We ran DD-PBE0 on HSE06 geometries on interstitial iron in diamond cubic silicon (charge +1, spin 3/2, about C3v symmetry, nucleus: Fe with 10 Si at 2.42 to 2.80 Å, part of the defect and with the most spin) and found that its local spin population from Voronoi analysis is 2.517 electrons.